Computed values

Zr2RuPdBi2 (I-42d), at 300 K by DFT (r2SCAN) => 50% quantile of the κ_L-weighted phonon frequency distribution for a 100 nm grain size 59 cm^-1, 90% quantile of the κ_L-weighted phonon frequency distribution for a 100 nm grain size 102 cm^-1
TlHgAsS3 (Cmce), valence-band holes by r2SCAN + SOC => thermopower at room temperature for a doping level of 1e+18 cm⁻³ 584 μV/K, thermopower at room temperature for a doping level of 1e+19 cm⁻³ 388 μV/K, thermopower at room temperature for a doping level of 1e+20 cm⁻³ 207 μV/K, thermopower at room temperature for a doping level of 1e+21 cm⁻³ 69 μV/K